Simulation summary

According to r²SCAN, an interstitial Li atom (Li_i) in Ca2Ti3O8 (C2/m, monoclinic) has an effective volume of one added lithium atom of 5.0 Å^3 and a total magnetic moment of the cell with one extra Li atom relative to the pristine cell of 0.00 Bohr magnetons.